Calculated properties

Within r2SCAN meta-GGA, tetragonal Co₂FeGe in P4/mmm is found to have a magnetic moment of 1.48 Bohr magnetons per atom. When Co2FeGe (Heusler, Fm-3m) is measured, the saturation moment per atom is 1.48 μB.